Simulation summary

hybrid DFT (HSE06) predicts that the neutral copper vacancy (V_Cu) (site 1 of 3) in Ga3Cu4AuY2 (No. 115) (30-atom cell, chemical potentials of the pure elements) (remark: doubtful: it includes the strain energy of another functional's geometry) has an E_f of 0.6 eV.

r²SCAN-L predicts that a neutral zinc-on-mercury antisite (Zn_Hg) (next to 3 Se and 1 Te) in ZnHgSeTe (No. 160) (32-atom cell, chemical potentials of the pure elements) (remark: doubtful: it includes the strain energy of another functional's geometry) has an E_f of -1.1 eV.

hybrid DFT (HSE06) predicts that the neutral calcium self-interstitial (Ca_i) in YMg5Ca2 (No. 139) (32-atom cell, chemical potentials of the pure elements) (remark: doubtful: it includes the strain energy of another functional's geometry) has an E_f of 1.6 eV.

TM gives the neutral gold vacancy (V_Au) in SnInAu (No. 186) (24-atom cell, chemical potentials of the pure elements) (remark: doubtful: it includes the strain energy of another functional's geometry) an E_f of 0.7 eV.

r²SCAN+D3(BJ)-ATM predicts that a neutral Te vacancy (site 3 of 3) in Ba2CdTe3 (Pnma) (48-atom cell, from the pure elements) (remark: doubtful: it includes the strain energy of another functional's geometry) has an E_f of 2.6 eV.

DFT (PBEsol) gives the neutral silver vacancy (V_Ag) (4-fold site) in Zn4Ag3MgBa2 (No. 115) (30-atom cell, chemical potentials of the pure elements) an E_f of 1.0 eV.

r²SCAN+D4 predicts that a neutral Ag vacancy in AgCuPS4 (I-4) (35-atom cell, from the pure elements) (remark: doubtful: it includes the strain energy of another functional's geometry) has an E_f of 1.3 eV.

SevenNet-l3i5 (machine-learned potential) gives the neutral phosphorus vacancy (V_P) (site 5 of 6) in Al2GaIn3P6 (No. 6) (24-atom cell, chemical potentials of the pure elements) an E_f of 2.8 eV.

vdW-DF3-opt2 gives a neutral N vacancy (site 4 of 6) in BaWN3 (P1) (30-atom cell, from the pure elements) (remark: doubtful: it includes the strain energy of another functional's geometry) an E_f of 2.6 eV.

SG4 gives the neutral tin vacancy (V_Sn) (site 1 of 4) in Sn4Ge4SeTe7 (No. 1) (32-atom cell, chemical potentials of the pure elements) (remark: doubtful: it includes the strain energy of another functional's geometry) an E_f of 1.1 eV.

r²SCAN+D3(BJ) predicts that the neutral gold vacancy (V_Au) (12-fold site) in CuAu6 (No. 123) (Cu-rich limit, 28-atom supercell) has an E_f of 0.7 eV.

hybrid DFT (HSE06) predicts that a neutral phosphorus-on-aluminum antisite (P_Al) (site 1 of 4) in Al4CdP4Se (No. 160) (40-atom cell, chemical potentials of the pure elements) (remark: doubtful: it includes the strain energy of another functional's geometry) has an E_f of 3.5 eV.

vdW-DF2 gives a neutral manganese-on-nickel antisite (Mn_Ni) (next to 4 Fe and 8 Ni) in Ni12PtFe2Mn (No. 139) (32-atom cell, chemical potentials of the pure elements) (remark: doubtful: it includes the strain energy of another functional's geometry) an E_f of 0.5 eV.

PET-MAD-S 1.6 (machine-learned potential) gives the neutral palladium vacancy (V_Pd) (11-fold site) in Pd5PtAs (No. 123) (28-atom cell, chemical potentials of the pure elements) an E_f of 1.2 eV.

MACE-MPA-0 (machine-learned potential) predicts that a neutral Ga vacancy in InGaNAs (Pmm2) (32-atom cell, from the pure elements) (remark: doubtful: it relaxed to a cell whose proportions differ from the given one's by over 8%) has an E_f of 1.9 eV.

DFT (LDA) gives neutral oxygen in an interstitial position (O_i) in AlCuAg2Se4 (No. 82) (32-atom cell, chemical potentials of the pure elements) (remark: doubtful: it includes the strain energy of another functional's geometry) an E_f of -1.4 eV.

mBEEF gives neutral carbon in an interstitial position (C_i) in SnIn6Ag2 (No. 8) (27-atom cell, chemical potentials of the pure elements) (remark: doubtful: it includes the strain energy of another functional's geometry) an E_f of 2.8 eV.

MACE-MPA-0+D3(BJ) (machine-learned potential) predicts that a neutral Bi vacancy (site 1 of 2) in Bi2Sb4SeTe8 (P3m1) (45-atom cell, from the pure elements) has an E_f of 1.7 eV.

DFT (LDA) gives the neutral lead vacancy (V_Pb) (site 2 of 4) in Sn2Pb4S3Se3 (No. 25) (24-atom cell, chemical potentials of the pure elements) an E_f of 1.8 eV.

MS2 gives a neutral Sr vacancy in Sr2OsO6 (P-3) (27-atom cell, from the pure elements) (remark: doubtful: it includes the strain energy of another functional's geometry) an E_f of 7.3 eV.

hybrid DFT (HSE06) predicts that the neutral boron vacancy (V_B) in Sc3BC3 (No. 123) (28-atom cell, chemical potentials of the pure elements) (remark: doubtful: it includes the strain energy of another functional's geometry) has an E_f of 2.3 eV.

TPSS gives the neutral tin vacancy (V_Sn) (next to 1 Ge and 3 Si) in Sn2Ge5Si9 (No. 1) (32-atom cell, chemical potentials of the pure elements) (remark: doubtful: it includes the strain energy of another functional's geometry) an E_f of 1.2 eV.

hybrid DFT (HSE06) predicts that a neutral copper-on-aluminum antisite (Cu_Al) (site 3 of 3) in Al4Cu3AgLa2 (No. 115) (30-atom cell, chemical potentials of the pure elements) (remark: doubtful: it includes the strain energy of another functional's geometry) has an E_f of 1.0 eV.

DFT (PBEsol) predicts that the neutral platinum vacancy (V_Pt) (site 2 of 7) in PdPt7Ge2Si6 (No. 6) (32-atom cell, chemical potentials of the pure elements) has an E_f of 2.2 eV.

SevenNet-l3i5 (machine-learned potential) predicts that the neutral oxygen self-interstitial (O_i) in Bi2PrO4Br (No. 123) (32-atom cell, chemical potentials of the pure elements) has an E_f of 1.2 eV.

r²SCAN+rVV10 predicts that a neutral Fe vacancy in LaMnFeSi2 (I-4m2) (25-atom cell, from the pure elements) has an E_f of 1.1 eV.

DFT (r2SCAN) gives a neutral Cu vacancy in Pt5Cu (P4/mmm) (24-atom cell, Pt-rich) an E_f of 1.2 eV.

PET-OMat-S (machine-learned potential) gives a neutral Hg vacancy (site 3 of 3) in Hg3Zn5S7Se (P3m1) (48-atom cell, from the pure elements) an E_f of 1.7 eV.

DFT (r2SCAN) gives a neutral antimony-on-indium antisite (Sb_In) (next to 1 Sb and 5 Se) in In3SbSe2 (No. 139) (30-atom cell, chemical potentials of the pure elements) an E_f of 1.2 eV.

PET-OMat-S (machine-learned potential) gives a neutral Pd-on-In antisite in YPd9In2 (P4/mmm) (24-atom cell, from the pure elements) an E_f of 1.8 eV.

DFT (PBEsol) predicts that a neutral carbon-on-zinc antisite (C_Zn) in ZnSrC2N4 (No. 11) (32-atom cell, chemical potentials of the pure elements) has an E_f of 2.8 eV.

DFT (PBEsol) predicts that a neutral gold-on-nickel antisite (Au_Ni) (5-fold site) in Ni3AuCa2Ge4 (No. 115) (30-atom cell, chemical potentials of the pure elements) has an E_f of 0.5 eV.